At the MS2 level, Y2TiNbGe2 [P-4m2] shows a DOS near EF (about ±0.4 eV) of 0.786 states/eV per atom.